First-principles data

| Crystal | Space group | Functional | Result |
|---|---|---|---|
| SrNi2Cu3 intermetallic | P6/mmm | r2SCAN | average Bader charge of Sr 1.31 e; average Bader charge of Ni -0.30 e; average Bader charge of Cu -0.24 e |
| BaPaNbO6 | P-31c | r2SCAN | enthalpy of formation -3.4 eV atom⁻¹ |
| Ba3TeO4Br2 | Amm2 | HSE06 | computed Eg (direct) 4.82 eV; computed Eg (with SOC) 4.45 eV; computed min. direct gap (incl. SOC) 4.76 eV |
| Ca2Pt3AlGe4 | P-4m2 | r2SCAN | colour parameter L* 72; color coordinate a* 5; CIELAB yellow-blue coordinate b* 9; CIELAB chroma 10 |